Computed values

compound	symmetry	case	method	result
Ra$_2$ZnSeO$_6$	Fm$\bar{3}$m	-	HISS+SOC	minimum optical phonon frequency ω$_{min}$ at the Γ point (imaginary modes negative) 65.29 cm-1
NiAuPb2	P-3m1	-1.2% biaxial strain in the (10-10) plane	PBEsol	minimum optical phonon frequency ω$_{min}$ at the Γ point (imaginary modes negative) 80.31 cm-1
In$_4$N$_2$PAs	Pmm2	-	PBEsol	minimum optical phonon frequency ω$_{min}$ at the Γ point (imaginary modes negative) 56.73 cm-1
BaPtZnAl2	I4mm	-	SevenNet-l3i5 (machine-learned potential)	minimum optical phonon frequency ω$_{min}$ at the Γ point (imaginary modes negative) 61.91 cm-1
BaPdPt2O6	Cmmm	-	r2SCAN	minimum optical phonon frequency ω$_{min}$ at the Γ point (imaginary modes negative) 70.76 cm-1
SrPt$_2$B$_2$C	I4/mmm	-	PET-OMat-S (machine-learned potential)	minimum optical phonon frequency ω$_{min}$ at the Γ point (imaginary modes negative) 100.0 cm-1
Ba2Nb2Se2OF2	I4/mmm	-	MACE-MPA-0 (machine-learned potential)	minimum optical phonon frequency ω$_{min}$ at the Γ point (imaginary modes negative) -83.98 cm-1
Lu3GeS2	P-3m1	-	PBEsol	minimum optical phonon frequency ω$_{min}$ at the Γ point (imaginary modes negative) 76.36 cm-1; basal-plane ρ$_e$-ph at 300 K 32.59 μΩ-cm; c-axis electron-phonon resistivity at 300 K 38.35 μΩ-cm; EPC constant λ 0.409; electron mean free path at 300 K 5.960 nm
CaC2-type YC$_2$	-	uniaxial strain ∥ [110]: +2%, transverse dimensions constant	HISS	minimum optical phonon frequency ω$_{min}$ at the Γ point (imaginary modes negative) 301.9 cm-1
LiZnPO$_4$	I$\bar{4}$	-	PBEsol	minimum optical phonon frequency ω$_{min}$ at the Γ point (imaginary modes negative) 165.6 cm-1; mean electronic dielectric constant ε$_∞$ 2.734; long-wavelength index of refraction (isotropic average) 1.654; birefringence (n$_e$ − n$_o$) 0.021
HfTiSi$_2$S$_8$	I$\bar{4}$m2	-2.25% strain applied along the [100] axis	PBEsol	minimum optical phonon frequency ω$_{min}$ at the Γ point (imaginary modes negative) -64.56 cm-1
GeH3Cl	Cmc21	-	rev-vdW-DF2	minimum optical phonon frequency ω$_{min}$ at the Γ point (imaginary modes negative) 49.99 cm-1
ScTiPt$_4$Al$_2$	P4/mmm	-	PBEsol	minimum optical phonon frequency ω$_{min}$ at the Γ point (imaginary modes negative) -53.60 cm-1
Ti$_2$CuPd$_5$	I4/mmm	-3.6% (001) biaxial strain, out-of-plane dimension fixed	EAM (force field)	minimum optical phonon frequency ω$_{min}$ at the Γ point (imaginary modes negative) 61.65 cm-1
Si$_4$CGe$_3$	P3m1	-	PBEsol	minimum optical phonon frequency ω$_{min}$ at the Γ point (imaginary modes negative) 58.16 cm-1
BaCd$_2$S$_3$	Immm	-	HSEsol	minimum optical phonon frequency ω$_{min}$ at the Γ point (imaginary modes negative) -132.6 cm-1
Bi2O2Se	I4/mmm	+3% biaxial strain in the (100) plane, other dimensions held	r2SCAN	minimum optical phonon frequency ω$_{min}$ at the Γ point (imaginary modes negative) -65.21 cm-1
BaMg$_2$In$_2$	I4/mmm	-	LDA	minimum optical phonon frequency ω$_{min}$ at the Γ point (imaginary modes negative) 70.91 cm-1
HfZrZnIn	I4/mmm	-	PBEsol	minimum optical phonon frequency ω$_{min}$ at the Γ point (imaginary modes negative) 75.24 cm-1
β-ZrSi	Cmcm	uniaxial strain ∥ [010]: +2.4%, transverse dimensions constant	HISS	minimum optical phonon frequency ω$_{min}$ at the Γ point (imaginary modes negative) 162.8 cm-1
CsBeBrCl$_2$	Cc	uniaxial strain ∥ [100]: +2.4%, transverse dimensions constant	r2SCAN	minimum optical phonon frequency ω$_{min}$ at the Γ point (imaginary modes negative) 35.19 cm-1; mean electronic dielectric constant ε$_∞$ 2.516; long-wavelength index of refraction (isotropic average) 1.586
NaICl2	R-3m	-	PBEsol	minimum optical phonon frequency ω$_{min}$ at the Γ point (imaginary modes negative) -43.01 cm-1; mean electronic dielectric constant ε$_∞$ 3.703; long-wavelength index of refraction (isotropic average) 1.924; birefringence (n$_e$ − n$_o$) 0.605
TaW7	P4/mmm	-	PBEsol	minimum optical phonon frequency ω$_{min}$ at the Γ point (imaginary modes negative) 130.1 cm-1; basal-plane ρ$_e$-ph at 300 K 5.048 μΩ-cm; c-axis electron-phonon resistivity at 300 K 5.217 μΩ-cm; EPC constant λ 0.189; electron mean free path at 300 K 24.14 nm
MgCdS$_2$	R3m	-	PBEsol	minimum optical phonon frequency ω$_{min}$ at the Γ point (imaginary modes negative) 58.19 cm-1; orientation-averaged phonon thermal conductivity at 300 K 11.97 W/m-K; in-plane (⊥ c) lattice thermal conductivity at 300 K 13.45 W/m-K; lattice thermal conductivity parallel to c (300 K) 9.011 W/m-K; directionally averaged lattice thermal conductivity at 300 K without isotope scattering 12.40 W/m-K
Nb$_2$Ru	P$\bar{3}$m1	pressurized to 2 GPa	HISS	minimum optical phonon frequency ω$_{min}$ at the Γ point (imaginary modes negative) 197.3 cm-1
CdS	I4/m	-	r2SCAN	minimum optical phonon frequency ω$_{min}$ at the Γ point (imaginary modes negative) 33.32 cm-1
YVS$_4$	P$\bar{1}$	-	HSE06+D3	minimum optical phonon frequency ω$_{min}$ at the Γ point (imaginary modes negative) 79.25 cm-1
Ba$_4$N$_2$HBr	R$\bar{3}$m	-	r2SCAN	minimum optical phonon frequency ω$_{min}$ at the Γ point (imaginary modes negative) 25.37 cm-1; mean electronic dielectric constant ε$_∞$ 5.420; long-wavelength index of refraction (isotropic average) 2.328
NiZnGa	P4$_2$/mmc	-	SevenNet-0 (machine-learned potential)	minimum optical phonon frequency ω$_{min}$ at the Γ point (imaginary modes negative) 30.41 cm-1
Co$_4$PtNi	P6/mmm	pressurized to 12 GPa	PBEsol	minimum optical phonon frequency ω$_{min}$ at the Γ point (imaginary modes negative) 49.94 cm-1
BaSe$_2$S	P$\bar{4}$2$_1$m	-	HISS	minimum optical phonon frequency ω$_{min}$ at the Γ point (imaginary modes negative) 63.99 cm-1
Cu$_2$ZnY$_2$Se$_5$	Cm	at the lattice parameters of Cu$_2$ZnIn$_2$Se$_5$	r2SCAN	minimum optical phonon frequency ω$_{min}$ at the Γ point (imaginary modes negative) 16.36 cm-1